Simulation summary

a Se vacancy with added F near the interface of amorphous HfO2 on monolayer WSe2, 1.6 Å into the monolayer WSe2 from interface 1 / HSE06+D3(BJ) (remark: one site in one model; includes a wider rearrangement of the stack; its depth differs with its charge; not checked against measurements) / passivation reaction energy (negative if exothermic) exchanging atoms with F2 molecules (Fermi level at mid-gap of monolayer WSe2): -4.47 eV / passivation reaction energy (negative if exothermic) from HF, releasing 1/2 H2 (Fermi level at mid-gap of monolayer WSe2): -1.57 eV
defect complex of an oxygen vacancy and an added fluorine atom near the a-Al2O3/a-SiO2 heterointerface, 1.2 Å into the amorphous Al2O3 from interface 1 / HSE06 hybrid DFT (remark: one site in one model; a nearby site is lower; a lower state of another sort isn't counted; includes a wider rearrangement of the stack; a lower structure may be missing; not checked against measurements) / passivation reaction energy (negative if exothermic) exchanging atoms with F2 molecules (Fermi level at mid-gap of amorphous Al2O3): -5.18 eV / passivation reaction energy (negative if exothermic) from HF, releasing 1/2 H2 (Fermi level at mid-gap of amorphous Al2O3): -2.28 eV
an O vacancy with added F near the interface of amorphous Al2O3 on amorphous InGaZnO4, 0.4 Å into the amorphous Al2O3 from interface 2 / HSE06 hybrid DFT (remark: one site in one model; includes a wider rearrangement of the stack; an unsure charge correction; a lower structure may be missing; not checked against measurements) / passivation reaction energy (negative if exothermic) exchanging atoms with F2 molecules (Fermi level at mid-gap of amorphous InGaZnO4): -2.80 eV / passivation reaction energy (negative if exothermic) from HF, releasing 1/2 H2 (Fermi level at mid-gap of amorphous InGaZnO4): 0.10 eV
(Al_Ga + F) near the a-SiO2/a-InGaZnO4 interface (model 2), 4.1 Å into the amorphous InGaZnO4 from interface 1 / r2SCAN meta-GGA (remark: one site in one model; includes a wider rearrangement of the stack; not checked against measurements) / passivation reaction energy (negative if exothermic) exchanging atoms with F2 molecules (Fermi level at mid-gap of amorphous InGaZnO4): -2.01 eV / passivation reaction energy (negative if exothermic) from HF, releasing 1/2 H2 (Fermi level at mid-gap of amorphous InGaZnO4): 0.81 eV
complex of fluorine with a Si dangling bond (back-bonded to 2 Si + 1 O) in the near-interface region of Al2O3 on Si(001), 0.6 Å into the Si from interface 2, the lower (001) face of Si against Al2O3 / HSE06 hybrid DFT (remark: one site in one model; the site was built around H, so may be tight; a lower structure may be missing; not checked against measurements) / passivation reaction energy (negative if exothermic) exchanging atoms with F2 molecules (Fermi level at mid-gap of Si): -5.22 eV / passivation reaction energy (negative if exothermic) from HF, releasing 1/2 H2 (Fermi level at mid-gap of Si): -2.31 eV
near-interface C dangling bond (three C–Si back bonds) in SiO2/4H-SiC(11-20) after F addition, 0.9 Å into the 4H-SiC from interface 1 / HSE06 hybrid DFT (remark: one site in one model; the site was built around H, so may be tight; a lower structure may be missing; not checked against measurements) / passivation reaction energy (negative if exothermic) exchanging atoms with F2 molecules (Fermi level at mid-gap of 4H-SiC): -2.85 eV / passivation reaction energy (negative if exothermic) from HF, releasing 1/2 H2 (Fermi level at mid-gap of 4H-SiC): 0.06 eV
O vacancy with added F near the interface of orthorhombic Hf0.5Zr0.5O2(100) on amorphous SiO2, 0.3 Å into the orthorhombic Hf0.5Zr0.5O2 from interface 1 / r2SCAN meta-GGA (remark: one site in one model; not checked against measurements) / passivation reaction energy (negative if exothermic) exchanging atoms with F2 molecules (Fermi level at mid-gap of orthorhombic Hf0.5Zr0.5O2): -4.65 eV / passivation reaction energy (negative if exothermic) from HF, releasing 1/2 H2 (Fermi level at mid-gap of orthorhombic Hf0.5Zr0.5O2): -1.83 eV
O vacancy with added F near the interface of SiO2 on the polar faces of GaN, 0.7 Å into the amorphous SiO2 from interface 1, the Ga face, (0001), of GaN against SiO2 / HISS (remark: one site in one model; not checked against measurements) / passivation reaction energy (negative if exothermic) exchanging atoms with F2 molecules (Fermi level at mid-gap of GaN): -5.73 eV / passivation reaction energy (negative if exothermic) from HF, releasing 1/2 H2 (Fermi level at mid-gap of GaN): -2.69 eV
SiO2/Si0.75Ge0.25(110) strained to Si, Si dangling bond (backed by three Si, a centre of the Pb family) with added F near the interface, 0.8 Å into the Si0.75Ge0.25 from interface 2 / HISS (remark: one site in one model; the site was built around H, so may be tight; a lower structure may be missing; not checked against measurements) / passivation reaction energy (negative if exothermic) exchanging atoms with F2 molecules (Fermi level at mid-gap of Si0.75Ge0.25): -4.82 eV / passivation reaction energy (negative if exothermic) from HF, releasing 1/2 H2 (Fermi level at mid-gap of Si0.75Ge0.25): -1.78 eV
defect complex of an oxygen vacancy and an added fluorine atom near the a-HfO2/a-In2O3 heterointerface, 0.6 Å into the amorphous In2O3 from interface 1 / r2SCAN meta-GGA (remark: one site in one model; a lower structure may be missing; not checked against measurements) / passivation reaction energy (negative if exothermic) exchanging atoms with F2 molecules (Fermi level at mid-gap of amorphous In2O3): -3.42 eV / passivation reaction energy (negative if exothermic) from HF, releasing 1/2 H2 (Fermi level at mid-gap of amorphous In2O3): -0.60 eV
an O vacancy with added 2 F near the interface of amorphous HfO2 on amorphous InGaZn4O7, 1.8 Å into the amorphous HfO2 from interface 1 / HISS (remark: one site in one model; the defect moves or rebonds away from this site; a lower structure may be missing; not checked against measurements) / passivation reaction energy (negative if exothermic) exchanging atoms with F2 molecules (Fermi level at mid-gap of amorphous InGaZn4O7): -4.34 eV / passivation reaction energy (negative if exothermic) from 2 HF, releasing H2 (Fermi level at mid-gap of amorphous InGaZn4O7): 1.74 eV
an O vacancy with added F near the interface of amorphous HfO2 on amorphous InGaZnO4, 0.8 Å into the amorphous InGaZnO4 from interface 1 / HISS (remark: one site in one model; a nearby site is lower; a lower state of another sort isn't counted; includes a wider rearrangement of the stack; a lower structure may be missing; not checked against measurements) / passivation reaction energy (negative if exothermic) exchanging atoms with F2 molecules (Fermi level at mid-gap of amorphous InGaZnO4): -1.81 eV / passivation reaction energy (negative if exothermic) from HF, releasing 1/2 H2 (Fermi level at mid-gap of amorphous InGaZnO4): 1.23 eV
near-interface Ge DB (three Ge back bonds) with extra F in SiO2/Ge(001), 0.7 Å into the Ge from interface 1 / HSE06 hybrid DFT (remark: one site in one model; the site was built around H, so may be tight; a lower structure may be missing; not checked against measurements) / passivation reaction energy (negative if exothermic) exchanging atoms with F2 molecules (Fermi level at mid-gap of Ge): -3.38 eV / passivation reaction energy (negative if exothermic) from HF, releasing 1/2 H2 (Fermi level at mid-gap of Ge): -0.47 eV
oxygen vacancy with 2 incorporated fluorine atoms near the interface of amorphous Al2O3 on amorphous In3GaZn2O8, 0.4 Å into the amorphous Al2O3 from interface 2 / HISS (remark: one site in one model; a nearby site is lower; a lower state of another sort isn't counted; includes a wider rearrangement of the stack; a lower structure may be missing; not checked against measurements) / passivation reaction energy (negative if exothermic) exchanging atoms with F2 molecules (Fermi level at mid-gap of amorphous In3GaZn2O8): -6.19 eV / passivation reaction energy (negative if exothermic) from 2 HF, releasing H2 (Fermi level at mid-gap of amorphous In3GaZn2O8): -0.11 eV
oxygen vacancy with 2 incorporated fluorine atoms near the interface of amorphous HfO2 on amorphous In3GaZn2O8, 0.5 Å into the amorphous In3GaZn2O8 from interface 1 / r2SCAN meta-GGA (remark: one site in one model; a lower structure may be missing; not checked against measurements) / passivation reaction energy (negative if exothermic) exchanging atoms with F2 molecules (Fermi level at mid-gap of amorphous In3GaZn2O8): -7.86 eV / passivation reaction energy (negative if exothermic) from 2 HF, releasing H2 (Fermi level at mid-gap of amorphous In3GaZn2O8): -2.23 eV